First-principles data

crystal, symmetry, method, result
CaCoOS, Cmcm, MACE-MPA-0 (machine-learned potential), average volume per atom 16.3 Å³ per atom
TaFe3, Fm-3m, GGA-PBE, bulk modulus 213 GPa